According to PBEsol on HSE06 geometries, substitutional palladium in diamond cubic Si (Fd-3m) (charge +1, spin 1/2, about C3v symmetry, nucleus: Si with 4 Si at 2.35 to 2.37 Å, 7.83 Å from the atom with the most spin, mean of 3 alike) (remark: the isotropic part lacks core polarization) has an isotropic ²⁹Si hyperfine coupling a of -7.70 MHz and an axial ²⁹Si hyperfine coupling b (A∥ = a + 2b) of -1.70 MHz.